Crystal & Case & Functional & Remark & O K-edge absorption onset shift relative to the same atom without the defect [eV] & Shift in the center of gravity of the O K-edge absorption relative to the same atom without the defect [eV] \\
\hline
amorphous In-Ga-Zn-O (In:Ga:Zn = 1:3:6) & O atom (neighbours Ga at 1.84 Å (which has 4 O), Zn at 1.84 Å (3 O), Ga at 1.87 Å (4 O); 3.2 Å from the defect) at an O vacancy (charge +2; the missing O was bonded to 2 Ga and 1 Zn; nearest metals Ga at 1.8 Å, Zn at 1.9 Å, Ga at 2.7 Å, In at 3.1 Å and Zn at 3.1 Å) & r²SCAN with a full core hole & such values missed their lab check; a learned potential made the glass & -0.05 & 0.16 \\